First-principles data

Calculations on CH$_{2}$CC* + O* -> CHCC* + OH* on Mo (111) with rev-vdW-DF2 yield a d$_{TS}$(C-H), breaking bond of 1.47 angstrom, a transition-state H–O distance for the bond being formed of 1.20 angstrom, an imaginary frequency of the transition state (magnitude, rigid slab) of 1341 cm^-1, a net adsorbate charge at the transition state from Bader analysis of -2.45 e and a ΔE$_{ZPE}$‡ for the forward reaction of -0.14 eV. Calculations on Ru(acac)3* decomposition to Ru(CH$_{3}$C(O)CHC(CH$_{2}$)O)(acac)2* and H* over Ru(0001) (acac: acetylacetonate) with rev-vdW-DF2 yield a d$_{TS}$(C-H), breaking bond of 1.42 angstrom, an imaginary frequency of the transition state (magnitude, rigid slab) of 741 cm^-1, a net adsorbate charge at the transition state from Bader analysis of -1.12 e and a ΔE$_{ZPE}$‡ for the forward reaction of -0.13 eV. Calculations on the reaction (EtCp)* → cyclo[C(CHCH3)CHCHCHCH]* + H* on Rh(211) with rev-vdW-DF2 yield a d$_{TS}$(C-H), breaking bond of 1.42 angstrom, an imaginary frequency of the transition state (magnitude, rigid slab) of 512 cm^-1, a net adsorbate charge at the transition state from Bader analysis of -0.13 e and a ΔE$_{ZPE}$‡ for the forward reaction of -0.12 eV.